formula  space group  method  remark  result  observed
In3P2As  Cm, No. 8  GFN1-xTB (tight binding)  -  G_VRH 21.18 GPa; E_VRH 57.07 GPa  -
B2 FeCo  -  MEAM (force field)  -  G_VRH 83.08 GPa; E_VRH 220.8 GPa; mixing energy relative to Fe and Co in the Im-3m structure -68.51 meV/atom; Voigt-Reuss-Hill Poisson ratio ν_VRH 0.329; polycrystalline P-wave velocity 6.321 km s⁻¹; vt (polycrystal) 3.191 km s⁻¹  -
Na4TiSnO6  C2  MACE-MPA-0 (machine-learned potential)  -  G_VRH 52.81 GPa; E_VRH 130.8 GPa; highest phonon frequency at q = 0 for the cell used in the calculation 595.0 1/cm; alloy formation enthalpy from the C2/c parent compounds Na2TiO3 and Na2SnO3 19.75 meV/atom; Voigt-Reuss-Hill Poisson ratio ν_VRH 0.238; polycrystalline P-wave velocity 6.146 km s⁻¹  -
HfSc3N4  Pm-3m, No. 221  r2SCAN  -  G_VRH 185.2 GPa; E_VRH 439.8 GPa; highest phonon frequency at q = 0 for the cell used in the calculation 549.1 1/cm; alloy formation enthalpy from the Fm-3m parent compounds HfN and ScN -75.13 meV/atom; Voigt-Reuss-Hill Poisson ratio ν_VRH 0.187; polycrystalline P-wave velocity 8.446 km s⁻¹  -
zinc-blende ZnS  -  BLYP  doubtful: the differences between the cells may be largely numerical noise or rounding  G_VRH 25.00 GPa; E_VRH 63.79 GPa; elastic stiffness c11 68.25 GPa; elastic stiffness c12 37.05 GPa; elastic stiffness c44 34.28 GPa  shear modulus 31.5 GPa (cubic), Young's modulus 74 GPa (polycrystal, CVD, treated at high temperature and pressure), C11 104.62 GPa (cubic, single crystal, 298 K, constant E), C12 65 GPa (cubic, single crystal), C44 45 GPa (cubic, single crystal, 298 K, adiabatic)
ZnCdSn2As2P2  P1  PBEsol  -  G_VRH 31.04 GPa; E_VRH 79.92 GPa; highest phonon frequency at q = 0 for the cell used in the calculation 327.9 1/cm; alloy formation enthalpy from the Cc parent compounds ZnSnAsP and CdSnAsP 5.555 meV/atom; Voigt-Reuss-Hill Poisson ratio ν_VRH 0.287; polycrystalline P-wave velocity 4.468 km s⁻¹  -
NaYZnN2  I4mm  PBE  -  G_VRH 43.81 GPa; E_VRH 111.8 GPa; elastic stiffness c11 154.8 GPa; elastic stiffness c12 26.38 GPa; elastic stiffness c13 39.34 GPa  -
LaSn2Pb  P4/mmm, No. 123  PBE  -  G_VRH 24.17 GPa; E_VRH 62.80 GPa; highest phonon frequency at q = 0 for the cell used in the calculation 129.5 1/cm; alloy formation enthalpy from the Pm-3m parent compounds LaPb3 and LaSn3 7.203 meV/atom; Voigt-Reuss-Hill Poisson ratio ν_VRH 0.299; polycrystalline P-wave velocity 3.173 km s⁻¹  -